First-principles data

formula & space group & method & average bond length from Ti to its 7 closest atoms [angstrom] & average bond length from Zr to its 7 closest atoms [angstrom] \\
\hline
HfZr$_{2}$TiSi$_{3}$Ge & No. 6 & r2SCAN & 2.711 & 2.759 \\